* wurtzite zinc(II) oxide [P6₃mc, #186], complex of S on the O site and a vacancy on the O sublattice, charge +1, spin 1/2, about Cs symmetry, nucleus: Zn with 3 O at 1.93 to 1.94 Å, 3.07 Å from the atom with the most spin, mean of 2 alike: PBEsol on HSE06 geometries (remark: this charge is never the stable one) eQV_zz/h (⁶⁷Zn) 42.3 MHz, spin-up minus spin-down electron count in the atom's Voronoi cell 0.137 electrons